With Boltzmann equation in PET-OMat (on a structure that the potential relaxed and DFT didn't), we obtain for GaNiPa (No. 216) (temperature: 300) a mean lattice thermal conductivity at 300 K by the Boltzmann equation in a learned potential of 6.00 W/(m K), a lattice thermal conductivity in its best direction at 300 K by the Boltzmann equation in a learned potential of 6.00 W/(m K), a lattice thermal conductivity in its worst direction at 300 K by the Boltzmann equation in a learned potential of 6.00 W/(m K), a ratio of the best direction's lattice thermal conductivity to the worst's at 300 K by the Boltzmann equation in a learned potential of 1.00, a mean lattice thermal conductivity with one isotope of each element at 300 K by the Boltzmann equation in a learned potential of 6.10 W/(m K) and a mean width of the phonons, as a share of their frequency, at 300 K by the Boltzmann equation in a learned potential of 1.5 %.
With Boltzmann equation in PET-MAD, on a structure that the potential relaxed and DFT didn't, we obtain for BiSrKO3 (No. 143) (temperature: 300) a mean lattice thermal conductivity at 300 K by the Boltzmann equation in a learned potential of 1.20 W/(m K), a lattice thermal conductivity in its best direction at 300 K by the Boltzmann equation in a learned potential of 1.48 W/(m K), a lattice thermal conductivity in its worst direction at 300 K by the Boltzmann equation in a learned potential of 0.64 W/(m K), a ratio of the best direction's lattice thermal conductivity to the worst's at 300 K by the Boltzmann equation in a learned potential of 2.32, a mean lattice thermal conductivity with one isotope of each element at 300 K by the Boltzmann equation in a learned potential of 1.20 W/(m K) and a mean width of the phonons, as a share of their frequency, at 300 K by the Boltzmann equation in a learned potential of 5.8 %.
With Boltzmann equation in PET-MAD, on a structure that the potential relaxed and DFT didn't, we obtain for BaB2Se4 (Cccm) (temperature: 300, grain: 50) a mean lattice thermal conductivity at 300 K by the Boltzmann equation in a learned potential of 2.94 W/(m K), a lattice thermal conductivity in its best direction at 300 K by the Boltzmann equation in a learned potential of 5.76 W/(m K), a lattice thermal conductivity in its worst direction at 300 K by the Boltzmann equation in a learned potential of 1.25 W/(m K), a ratio of the best direction's lattice thermal conductivity to the worst's at 300 K by the Boltzmann equation in a learned potential of 4.61, a mean lattice thermal conductivity with one isotope of each element at 300 K by the Boltzmann equation in a learned potential of 3.10 W/(m K) and a mean width of the phonons, as a share of their frequency, at 300 K by the Boltzmann equation in a learned potential of 1.7 %.
With Boltzmann equation in PET-MAD, on a structure that the potential relaxed and DFT didn't, we obtain for YVO4 (yttrium orthovanadate) (No. 141) (temperature: 300, grain: 20) a mean lattice thermal conductivity at 300 K by the Boltzmann equation in a learned potential of 9.34 W/(m K), a lattice thermal conductivity in its best direction at 300 K by the Boltzmann equation in a learned potential of 13.19 W/(m K), a lattice thermal conductivity in its worst direction at 300 K by the Boltzmann equation in a learned potential of 7.41 W/(m K), a ratio of the best direction's lattice thermal conductivity to the worst's at 300 K by the Boltzmann equation in a learned potential of 1.78, a mean lattice thermal conductivity with one isotope of each element at 300 K by the Boltzmann equation in a learned potential of 9.36 W/(m K) and a mean width of the phonons, as a share of their frequency, at 300 K by the Boltzmann equation in a learned potential of 1.7 %. As measured, it has a thermal conductivity of 7 W/(m K) (single crystal, along a, undoped, approximate literature average).
With Boltzmann equation in PET-MAD, on a structure that the potential relaxed and DFT didn't, we obtain for MgCs2F4 (No. 139) (temperature: 300) a mean lattice thermal conductivity at 300 K by the Boltzmann equation in a learned potential of 2.20 W/(m K), a lattice thermal conductivity in its best direction at 300 K by the Boltzmann equation in a learned potential of 2.83 W/(m K), a lattice thermal conductivity in its worst direction at 300 K by the Boltzmann equation in a learned potential of 0.93 W/(m K), a ratio of the best direction's lattice thermal conductivity to the worst's at 300 K by the Boltzmann equation in a learned potential of 3.06, a mean lattice thermal conductivity with one isotope of each element at 300 K by the Boltzmann equation in a learned potential of 2.21 W/(m K) and a mean width of the phonons, as a share of their frequency, at 300 K by the Boltzmann equation in a learned potential of 4.5 %.
Calculations on Rb2Ag2TiSe4 (P42/mcm) (temperature: 300) with Boltzmann equation in PET-MAD, on a structure that the potential relaxed and DFT didn't yield a mean lattice thermal conductivity at 300 K by the Boltzmann equation in a learned potential of 0.68 W/(m K), a lattice thermal conductivity in its best direction at 300 K by the Boltzmann equation in a learned potential of 0.80 W/(m K), a lattice thermal conductivity in its worst direction at 300 K by the Boltzmann equation in a learned potential of 0.45 W/(m K), a ratio of the best direction's lattice thermal conductivity to the worst's at 300 K by the Boltzmann equation in a learned potential of 1.76, a mean lattice thermal conductivity with one isotope of each element at 300 K by the Boltzmann equation in a learned potential of 0.71 W/(m K) and a mean width of the phonons, as a share of their frequency, at 300 K by the Boltzmann equation in a learned potential of 4.5 %.
With Boltzmann equation in PET-MAD, on a structure that the potential relaxed and DFT didn't, we obtain for VRhZn2 (F-43m) (temperature: 300) a mean lattice thermal conductivity at 300 K by the Boltzmann equation in a learned potential of 2.53 W/(m K), a lattice thermal conductivity in its best direction at 300 K by the Boltzmann equation in a learned potential of 2.53 W/(m K), a lattice thermal conductivity in its worst direction at 300 K by the Boltzmann equation in a learned potential of 2.53 W/(m K), a ratio of the best direction's lattice thermal conductivity to the worst's at 300 K by the Boltzmann equation in a learned potential of 1.00, a mean lattice thermal conductivity with one isotope of each element at 300 K by the Boltzmann equation in a learned potential of 2.54 W/(m K) and a mean width of the phonons, as a share of their frequency, at 300 K by the Boltzmann equation in a learned potential of 6.9 %.
With Boltzmann equation in PET-MAD (on a structure that the potential relaxed and DFT didn't), we obtain for InScAu2S4 (No. 10) (temperature: 300) a mean lattice thermal conductivity at 300 K by the Boltzmann equation in a learned potential of 7.00 W/(m K), a lattice thermal conductivity in its best direction at 300 K by the Boltzmann equation in a learned potential of 11.40 W/(m K), a lattice thermal conductivity in its worst direction at 300 K by the Boltzmann equation in a learned potential of 4.20 W/(m K), a ratio of the best direction's lattice thermal conductivity to the worst's at 300 K by the Boltzmann equation in a learned potential of 2.70, a mean lattice thermal conductivity with one isotope of each element at 300 K by the Boltzmann equation in a learned potential of 7.00 W/(m K) and a mean width of the phonons, as a share of their frequency, at 300 K by the Boltzmann equation in a learned potential of 2.0 %.
With Boltzmann equation in PET-MAD, on a structure that the potential relaxed and DFT didn't, we obtain for AuAg2NaO2 (No. 72) (temperature: 300) a mean lattice thermal conductivity at 300 K by the Boltzmann equation in a learned potential of 2.39 W/(m K), a lattice thermal conductivity in its best direction at 300 K by the Boltzmann equation in a learned potential of 3.19 W/(m K), a lattice thermal conductivity in its worst direction at 300 K by the Boltzmann equation in a learned potential of 1.77 W/(m K), a ratio of the best direction's lattice thermal conductivity to the worst's at 300 K by the Boltzmann equation in a learned potential of 1.80, a mean lattice thermal conductivity with one isotope of each element at 300 K by the Boltzmann equation in a learned potential of 2.40 W/(m K) and a mean width of the phonons, as a share of their frequency, at 300 K by the Boltzmann equation in a learned potential of 2.7 %.
Calculations on Mg4PtO6 (C2/m) (temperature: 300, grain: 20) with Boltzmann equation in PET-MAD (on a structure that the potential relaxed and DFT didn't) yield a mean lattice thermal conductivity at 300 K by the Boltzmann equation in a learned potential of 10.40 W/(m K), a lattice thermal conductivity in its best direction at 300 K by the Boltzmann equation in a learned potential of 12.10 W/(m K), a lattice thermal conductivity in its worst direction at 300 K by the Boltzmann equation in a learned potential of 8.90 W/(m K), a ratio of the best direction's lattice thermal conductivity to the worst's at 300 K by the Boltzmann equation in a learned potential of 1.36, a mean lattice thermal conductivity with one isotope of each element at 300 K by the Boltzmann equation in a learned potential of 10.60 W/(m K) and a mean width of the phonons, as a share of their frequency, at 300 K by the Boltzmann equation in a learned potential of 1.6 %.
With Boltzmann equation in PET-OMAD (on a structure that the potential relaxed and DFT didn't), we obtain for m-hafnia (temperature: 300) a mean lattice thermal conductivity at 300 K by the Boltzmann equation in a learned potential of 11.18 W/(m K). When it is measured, the thermal conductivity is 1.14 W/(m K) (monoclinic).
With Boltzmann equation in PET-OMat, on a structure that the potential relaxed and DFT didn't, we obtain for SmThO3F (R-3m) (temperature: 300) a mean lattice thermal conductivity at 300 K by the Boltzmann equation in a learned potential of 4.99 W/(m K), a lattice thermal conductivity in its best direction at 300 K by the Boltzmann equation in a learned potential of 5.94 W/(m K), a lattice thermal conductivity in its worst direction at 300 K by the Boltzmann equation in a learned potential of 3.08 W/(m K), a ratio of the best direction's lattice thermal conductivity to the worst's at 300 K by the Boltzmann equation in a learned potential of 1.93, a mean lattice thermal conductivity with one isotope of each element at 300 K by the Boltzmann equation in a learned potential of 5.06 W/(m K) and a mean width of the phonons, as a share of their frequency, at 300 K by the Boltzmann equation in a learned potential of 2.9 %.